Computed values

crystal	symmetry	case	functional	remark	result
aqueous cleavage of the Ti-N bond of Ti(OOH)(OH)2-NHTi(OH)3 (a cluster model of titanium nitride in peroxide) by HF	-	3 further explicit waters, etchant at 1 mol/L, a path on which the metal first binds the new group	ωB97M-V/SMD//B3LYP-D4	this method missed its lab check; includes the metal's uptake of water; the metal may hold too few waters; forms with a further bridge, which can be much lower, were left out	ΔEel(separated reactants → reactant complex) -63.3 kJ/mol; ΔE_elec of TS1 (Ti–F formation, H transfer) vs. separated reactants -48.1 kJ/mol; electronic energy of the uncleaved intermediate with a new non-water group attached to the metal, relative to the sum of the isolated reactant energies -111.7 kJ/mol; electronic energy of TS2 (Ti-N bond cleavage) relative to the separated reactants -72.4 kJ/mol; electronic energy of the product complex relative to the isolated reactants -136.8 kJ/mol
rock-salt MgO with 8 Be for Mg in 16 formula units	-	one quasi-random cell, stress-free, space group P1, pseudocubic axes a ≤ b ≤ c, single domain at 0 K and fixed strain	r²SCAN+rVV10 with PBEsol's Born charges and ε∞	this method missed its lab check; the rock-salt cell is probably only metastable; r2SCAN+rVV10 misses the rise in permittivity seen in real (Be,Mg)O films	mean static relative permittivity 14.6; static relative permittivity along the a axis 12.6; static relative permittivity along the b axis 17.2; static dielectric constant along c 14.0
substrate-free 1L 1T-PtSe2 containing an intralayer Se interstitial	-	-	r²SCAN+rVV10	depends on the cell's size; the same atoms are lower as another defect; not checked against measurements	E_f(q = 0), referenced to bulk Se 2.84 eV; energy of formation when neutral, platinum-rich environment 3.37 eV; energy of formation when neutral, selenium-rich environment 2.84 eV
β-Si3N4(0001) with Si-H and NH surface densities of 6.0 and 6.0 nm⁻²	-	reaction Si-H* + RuO4 → Si-(RuO4·H)*, 1.50 nm² cell	r²SCAN+rVV10	not checked against measurements	reaction energy with the products still adsorbed and the surface annealed, referenced to the separated reactants -3.35 eV
orthorhombic Pca2₁ HfO2	-	(001) film at -1% biaxial strain, single domain, axis 1 the long one and 3 along the polarization as counted from fluorite	DFT (PBEsol)	not checked against measurements	elastic tensor component C44 93 GPa; elastic tensor component C55 99 GPa; elastic tensor component C66 144 GPa
α-quartz GeO2	P3121	Al on Ge's site, in its lowest form at each charge	HSEsol	the supercell may bias an open shell's anisotropy; not checked against measurements	formation energy shift per percent of tensile biaxial (001) strain, q = +1, at EF = EV -3 meV/%; rate of change of the formation energy with uniaxial-stress tensile strain along [100], q = +1, Fermi energy at the valence band edge, lowest value over orientations -2 meV/%; max ∂E_form/∂ε for [100] uniaxial stress, tension positive, maximum taken over orientations, charge state q = +1, εF = VBM 1 meV/%
beta-Ga2O3	-	N interstitial defect (N_i), charge -1, on the O site with 3 Ga at 1.84 to 1.94 Å, atom: N with 1 O at 1.44 Å and 3 Ga at 1.91 to 1.99 Å, part of the defect	HSE06 ΔSCF on r²SCAN geometries	such values missed their lab check	N 1s core-level binding energy shift relative to substitutional N on the O site in charge state -1 2.46 eV
gas-phase dissociative ionization e⁻ + PdCl2(PMe3) → PdCl2⁺ + PMe3 + 2 e⁻	-	-	PBE0-D3(BJ)//ωB97X-D3(BJ)	not checked against measurements	thermochemical threshold at 0 K 13.42 eV
organosilicate glass (SiCOH) with two methyl groups to three Si (modelled as Si27C18O45H54)	-	one N2 molecule, at one cell's lowest site, centred 2.66 Å from the nearest atom of the undisturbed glass, closest contact N to H 2.67 Å, at rest	r²SCAN+rVV10	the glass is a bond-switching model	highest harmonic frequency from the guest-only partial Hessian 2490 cm⁻¹; 2nd highest harmonic vibrational wavenumber of the guest in the rigid glass 110 cm⁻¹; 3rd highest harmonic vibrational wavenumber of the guest in the rigid glass 100 cm⁻¹; 4th highest harmonic vibrational wavenumber of the guest in the rigid glass 90 cm⁻¹; 5th highest harmonic vibrational wavenumber of the guest in the rigid glass 90 cm⁻¹; 6th highest harmonic vibrational wavenumber of the guest in the rigid glass 40 cm⁻¹
gas-phase reaction TiCp2Cl2 + NH3 → TiCpCl2(NH2) + CpH	-	-	ωB97M-V//PBE0-D3(BJ)	not checked against measurements; the barrier from the reactants' complex may be much higher	enthalpy of activation at 298 K (one step, relative to separated reactants) 131.7 kJ/mol; GTS − ΣG(separated reactants) at 298 K and 1 bar, one step 170 kJ/mol; GTS − ΣG(separated reactants) at 500 K and 1 bar, one step 199 kJ/mol; GTS − ΣG(separated reactants) at 700 K and 1 bar, one step 227 kJ/mol
tetragonal (P42/nmc) Hf0.5Zr0.5O2 with Ti on 6.25% of the cation sites	-	clamped to the polar phase's (001) plane at -3% biaxial strain, in its own lowest orientation, one quasi-random Hf15Zr15Ti2O64 cell	DFT (LDA)	not checked against measurements	average ion-clamped dielectric constant ε∞ 5.47
the gas-phase dissociative ionization e⁻ + GeHMe2 → GeHMe⁺ + CH3 + 2 e⁻	-	-	ωB97M-V//ωB97X-D3(BJ)	not checked against measurements	thermochemical threshold at 0 K 10.42 eV
clean (100)-oriented tungsten surface	-	one impact of a neutral 15 eV He atom, incident along the normal, on a line that passes 0.77 Å from W at the top and 1.23 Å from W 1.5 Å below the top, slab at 0 K, at the moment of the greatest force on the projectile	RPBE on r²SCAN geometries	not checked against measurements; one trajectory, not a mean	potential energy change ΔE_pot from the resting slab and far-off projectile 10.11 eV
amorphous InGaZnO4 of low density (4.75 g/cm³)	-	O atom (bonded to 2 In and 1 Zn; 3.73 Å from the defect) at interstitial H (charge -1; as a hydroxyl; nearest metals Zn at 2.4 Å, In at 2.5 Å, Zn at 2.5 Å, Zn at 2.9 Å and Ga at 3.1 Å)	HSE06 on r²SCAN geometries	such values missed their lab check; a learned potential made the glass; metals trap two of the electrons, and in HSE06 such forms are almost never as stable as charge +1	NQCC C_Q for ¹⁷O 4.88 MHz
surface reaction AlCl(ads) → Al(ads) + Cl(ads) on Ru(0001)	-	-	rev-vdW-DF2	this method missed its lab check	activation barrier relative to the adsorbed reactant 0.56 eV; TS energy vs. gas-phase reactant -2.50 eV
the gas-phase ion-pair formation e⁻ + PH2(iPr) → PH2⁻ + iPr⁺ + e⁻	-	-	PBE0-D3(BJ)//ωB97X-D3(BJ)	not checked against measurements	thermochemical threshold at 0 K 8.93 eV